Simulation summary

Crystal, Case, Functional, Smallest Cl-Ti-N angle [degrees], Largest Cl-Ti-N angle [degrees], N-Ti-N angle [degrees]
gaseous TiCl3(Me-amd), "name: trichloro(N,N'-dimethylacetamidinato)titanium", ωB97X-D3(BJ), 88, 147, 64